Calculated properties

According to r²SCAN+rVV10, the reaction CH3* → CH2* + H* (decomposition of an adsorbed fragment; the group's H moves to a surface Si atom that is bonded to its site, and its C atom bonds to a surface Si atom that is bonded to its site) at neighbouring atoms of two dimers in one row (Si-CH3 and Si-H) on otherwise clean Si(001)-2×1 (A_cell = 2.36 nm²) has a transition-state shift in the cell's outward dipole with respect to the surface before the reaction step of 0.08 e Å, a transition-state Hirshfeld charge of the reacting carbon atom of -0.11 e and a transition-state Hirshfeld charge of the reacting hydrogen atom of 0.00 e.

According to r²SCAN+rVV10, the reaction O-H* + SiMe(NMe2)3 → O-SiMe(NMe2)2* + HNMe2 (first ligand exchange) on α-cristobalite SiO2(101) surface with 4.9 single silanol groups/nm² (A_cell = 1.63 nm²) has a post-step minus pre-step surface dipole moment per cell (outward positive, any released gas excluded) of 0.29 e Å.